C₄H₅N₉Zn (P2₁/c), vacant H site (VH), site 4e at 0.15 0.63 0.75; r2SCAN+rVV10 with HSE06 band edges; transition level above valence band (+1/0): 2.03 eV; transition level below conduction band (+1/0): 3.59 eV; transition level above valence band (0/-1): 4.16 eV; transition level below conduction band (0/-1): 1.47 eV
(001)-oriented Ba₃Ca₂N₆Si₂ surface (C2/c), Ba-terminated, with N beneath, from the bulk band edges; r²SCAN; electron affinity: -0.04 eV